crystal, space group, case, theory, remark, result
vapor-phase elimination of atomic O from SOF to give SF, -, -, B2GP-PLYP-D3(BJ)//ωB97X-D3(BJ), not checked against measurements, bond dissociation energy at 0 K 5.28 eV
amorphous indium-gallium oxide (1:5 In:Ga), -, "O atom (bonded to 3 Ga; 3.06 Å from the defect) at an O vacancy holding one H (charge -1; as H on metal; the missing O was bonded to 3 Ga; nearest metals Ga at 2.1 Å, Ga at 2.2 Å, Ga at 2.3 Å, Ga at 3.1 Å and Ga at 3.7 Å)", r2SCAN, "not checked against measurements; a learned potential made the glass; metals trap two of the electrons, and in HSE06 such forms are almost never as stable as charge +1; includes a lasting rearrangement of the glass; without the cell's charged background, about 0.2 eV higher per unit of positive charge; with the core hole its sign may differ", "initial-state O 1s core-level binding energy shift relative to the O average in the defect-free film 0.00 eV; O 1s BE shift (initial state only, same atom, defective minus pristine) -0.20 eV"
vacuum-separated ZrO2 (011) slab containing 4 cation planes and constructed from the non-centrosymmetric orthorhombic structure (space group Pca2_1), -, "Ps along c, 1 × (OH⁻ on the + face, H⁺ on the − face) adsorbed per cell of area 38 Å²", r2SCAN+rVV10, "not checked against measurements; rough, as the bare film leaves this phase", "reaction energy relative to the bare film per pair of charges added to the surfaces, with uptake of H2O (negative if favorable) -0.867 eV"
gaseous CoI(CO)2⁻, -, "doublet, anion of: dicarbonyliodocobalt", ωB97X-D3(BJ), -, r(Co-I) 2.520 angstrom; cobalt–carbon distance (centre to ligand) 1.763 angstrom; C–Co–C angle 98 deg; smallest C–Co–I bond angle 131 deg; largest carbon–cobalt–iodine bond angle 132 deg
(111)-oriented copper with a clean surface, -, "etch step NF3(g) → F (on 3 Cu) + NF2 (on 1 Cu) (NF3 breaking its N-F bond), A = 0.88 nm² per surface cell", RPBE//r2SCAN+rVV10, not checked against measurements; a structure isn't fully relaxed, activation energy from the adsorbed state 0.52 eV; energy of the TS referenced to the separated reactants 0.80 eV; activation barrier in the reverse direction 1.51 eV; max_(i<j) (Ej − Ei) along the reaction path 0.80 eV
TiHCl3 adsorbed at the Al-terminated γ-TiAl(110) surface, -, -, r2SCAN+rVV10//rev-vdW-DF2, the same calculation in rev-vdW-DF2 missed its lab check; the slab's lower magnetic state isn't used, "formation energy relative to Ti(s), HCl(g) and H2(g) -6.40 eV"
"Al,Ce-codoped polar orthorhombic (Pca2_1) ZrO2 with Al on 6.25% and Ce on 3.12% of the cation sites and compensating vacancies on 1.56% of the O sites", -, "0 GPa, Zr29Al2CeO63 quasirandom supercell, single configuration, single domain, 1-axis on the long axis, 3-axis on the polarization vector as defined from cubic fluorite", LDA, not checked against measurements, stiffness tensor element c11 355 GPa; stiffness tensor element c22 382 GPa; stiffness tensor element c33 367 GPa; stiffness tensor element c23 133 GPa; stiffness tensor element c13 126 GPa; stiffness tensor element c12 151 GPa
"OH-terminated α-quartz SiO2(0001) (geminal silanols, 9.7 OH/nm²)", -, "etch step (*O)Si(OH)3 + H2O(g) → *OH + Si(OH)4(g) (H2O breaking the last Si-O back bond; once the site has reacted with 1 H2O), 1.44 nm² slab model", RPBE//r2SCAN+rVV10, not checked against measurements; a better way to the gas may need less, desorption energy of the gas-phase product 0.38 eV
hydrogen-passivated Si0.5Ge0.5(100)-2×1 surface (one H on each dimer atom), -, "C atom (in C5H9O2; bonded to H and 2 C) of reacted acetylacetone (enol) (turned into C5H9O2 (with H from the slab, on Si)), areal coverage of 0.82 per square nanometer", HSE06 ΔSCF on r2SCAN+rVV10 geometries, one random arrangement of the alloy; other products may be lower, "C 1s core ionization energy (relative to the vacuum level of the surface with no adsorbate, calibrated using one experimental peak) 288.37 eV"
amorphous In-Ga-Zn oxide (In:Ga:Zn = 1:3:6), -, "O atom (bonded to 2 In and 2 Zn; 2.76 Å from the defect) at an O vacancy holding one H (charge -1; as H on metal; the missing O was bonded to 1 In and 2 Zn; nearest metals Zn at 1.8 Å, In at 2.1 Å, Zn at 2.8 Å, Zn at 2.8 Å and Zn at 3.0 Å)", r2SCAN, "not checked against measurements; a learned potential made the glass; it may ionize in a larger cell; metals trap two of the electrons, and in HSE06 such forms are almost never as stable as charge +1; without the cell's charged background, about 0.2 eV higher per unit of positive charge; with the core hole its sign may differ", "initial-state O 1s core-level binding energy shift relative to the O average in the defect-free film -0.17 eV; O 1s BE shift (initial state only, same atom, defective minus pristine) -0.05 eV"
"fluorinated α-Al2O3(0001), with 15.3 bridging F per nm², after adsorbing 2.9 HF per nm²", -, "reaction HF(g) → HF(surface, split or whole), 1.37 nm² cell", HSE06//r2SCAN+rVV10, "not checked against measurements; a rebuilt layer, which a real surface needn't reach", average ΔE of reaction over the coverage range from zero to the present coverage -0.46 eV; mean differential reaction energy over the coverage step from 1.5 per nm² to this coverage -0.53 eV
gaseous AlCl2(NC4H8), -, name: dichloro(pyrrolidino)aluminium, CCSD(T)//ωB97X-D3(BJ), -, IE_v 8.87 eV
amorphous gallium-zinc oxide (5:1 Ga:Zn), -, "O atom (bonded to 2 Ga and 1 Zn at 1.85 to 1.99 Å), defect-free quenched configuration #1", r2SCAN with semicore states, such values missed their lab check; a learned potential made the glass, ¹⁷O quadrupole coupling constant (C_Q) 3.06 MHz
low-density a-InGaZnO4 (ρ = 5.53 g/cm³), -, "O atom (neighbours Zn at 1.91 Å (which has 4 O), Zn at 2.04 Å (4 O), In at 2.18 Å (6 O), In at 2.25 Å (5 O)), defect-free, melt-quenched sample 1, broadened by 1 eV, energy scale aligned to the experimental peak of ZnO", LAK with a full core hole on r2SCAN geometries, such values missed their lab check; a learned potential made the glass, O K-edge XAS peak position (5th of 6 peaks) 542.0 eV; O K-edge XAS peak position (6th of 6 peaks) 545.9 eV
first reaction intermediate formed when H3PO4 breaks the Ge-O bond of Ge(OH)3-OGeH3 (a model cluster for GeO2) in water, -, "3 further explicit waters, etchant at 1 mol/L, associative path; at this point: adduct", B3LYP-D4/C-PCM, -, Ge–O distance to the leaving group 1.805 angstrom
*SiHF2 → *SiHF + *F on the Co/Si-terminated CoSi(100) facet, -, -, harmonic transition-state theory on optB88-vdW//rev-vdW-DF2, the same calculation in rev-vdW-DF2 missed its lab check on barriers, log10 k_fwd (s⁻¹) at 200 °C 5.5; log10 k_fwd (s⁻¹) at 300 °C 6.7; log10 k_fwd (s⁻¹) at 400 °C 7.6; log10 of the backward rate constant in site⁻¹ s⁻¹ at 300 °C and unit coverages 11.4
4-cation-layer unsupported (101) slab of anatase TiO2 (space group I41/amd), -, "2 by 1 cell, each surface having taken up 4 H2O for every 39 Å²", r2SCAN+rVV10, not checked against measurements, "interlayer spacing between cation layers 1 and 2 (numbered from the surface, averaged over both faces) 3.517 angstrom; interlayer spacing between cation layers 2 and 3 (numbered from the surface, averaged over both faces) 3.501 angstrom"
first transition state in the aqueous cleavage of the Si-Si bond of SiH(SiH3)2-SiH3 (a cluster model of silicon) by HF with acetic acid, -, "3 further explicit waters, etchant at 1 mol/L, its parts already together, associative path; at this point: Si-F forms and 3 H transfers", B3LYP-D4/C-PCM, -, Si(central)–Si(leaving) bond length 2.409 angstrom; imaginary frequency magnitude 100 cm⁻¹; silicon–fluorine separation along the forming bond 2.220 angstrom; bond angle between the attacking and departing groups 177 deg
aqueous Si(NH2)2(OH)-NH2, -, before any attack on the bond shown by the dash, ωB97M-V/SMD//B3LYP-D4, -, Si-N WBO (bond to leaving group) 0.83; partial charge on the central Si from IAO population analysis 1.79 e; leaving-nitrogen IAO charge -1.06 e; E_HOMO -9.306 eV; ε_LUMO (orbital may be diffuse) 0.772 eV
gaseous SnClI2, -, name: chlorodiiodotin, ωB97X-D3(BJ), -, r(Sn-Cl) 2.327 angstrom; tin–iodine distance (centre to ligand) 2.645 angstrom; Cl-Sn-I bond angle 107 deg; I–Sn–I angle 110 deg
rutile TiO2 with 1 Sn for Ti in 8 formula units, -, "(101) film clamped to the lattice of SnO2, space group P1, the ideal rutile cell's axes", LDA, "the same calculation in r2SCAN+rVV10 missed its lab check; for one orientation of the dopants; the cell is polar, so this may be a frozen ferroelectric's response; r2SCAN+rVV10 missed a lab check of how strain shifts anatase's soft mode; undoped rutile TiO2 comes out much too soft", soft-mode frequency along the a axis 58 cm⁻¹; soft-mode frequency along the b axis 58 cm⁻¹; soft-mode frequency (E ∥ c) 58 cm⁻¹; ratio of the soft-mode dielectric strength to the ionic permittivity along a 0.41; Δε_soft/ε_ion along b 0.37; proportion of the ionic dielectric response along c arising from the soft phonon 0.11
Rh, -, Al_Rh defect, PBEsol, this method missed its lab check, "relaxation volume 0.0 Å^3; biaxial strain coefficient of the formation energy, (111) plane, tensile strain positive 0 meV/%; dE_f/dε (uniaxial stress ∥ [100], tensile ε > 0) 0 meV/%"
a-WO3 with 4.1 OH/nm² (W native oxide model), -, "reaction O-H* + MoO2Cl2 → O-MoO2Cl* + HCl at a full inhibitor layer of butanethiol (bound by BuSH + OH* → C4H9S* + H2O; 4.1 per nm²), less one molecule per cell,, slab cell with a surface area of 1.46 nm²", rev-vdW-DF2//r2SCAN+rVV10, not checked against measurements; one patch of a glass that a learned potential made, "transition-state energy referenced to the reactants at infinite separation 0.43 eV; activation barrier from the adsorbed state 1.17 eV; transition-state energy difference between the inhibited and uninhibited surfaces (inhibited − uninhibited, each at its best site) 0.54 eV; ΔE, separated reactants → adsorbed products -0.82 eV; E(separated products) − E(separated reactants) -0.41 eV"
Rh2YSi2, "I4/mmm, no. 139", r2SCAN-optimized geometry, LAK, -, ballistic conductance per unit area across the (001) plane 0.583 ×10¹⁵ S/m²; ballistic conductance per unit area across the (100) plane 0.417 ×10¹⁵ S/m²; ballistic conductance per unit area across the (110) plane 0.406 ×10¹⁵ S/m²; ballistic conductance per unit area across the (101) plane 0.440 ×10¹⁵ S/m²; ballistic conductance per unit area across the (111) plane 0.428 ×10¹⁵ S/m²